Q: What does transition-state theory on rev-vdW-DF2//r2SCAN+rVV10 (no better than guessing on published processes) give for the initial uptake of bis(ethylcyclopentadienyl)ruthenium after the inhibitor aniline (100 Pa; a layer with a one-molecule gap in each cell wherever it stays) on bare Ru(0001) versus 4H-SiC(0001), with one OH on each top Si atom (precursor at 10 Pa) (remark: this method missed its lab check on sticking probabilities; first steps on ideal surfaces, not a film's selectivity; this approach missed its lab check on selectivity; uptake on Ru(0001) may be too high; uptake on hydroxylated SiC may be too high)?
A: The log10 of the uptake rate on Ru(0001) over that on hydroxylated SiC (150 °C) is 32.0, the log10 of the uptake rate on Ru(0001) over that on hydroxylated SiC (250 °C) is 27.0 and the log10 of the uptake rate on Ru(0001) over that on hydroxylated SiC (350 °C) is 23.7.